r²SCAN, Reuss's bound at 300 K run on SrZnO2 (space group Pnma) finished: Reuss bulk modulus at 300 K by r2SCAN = 99.3 GPa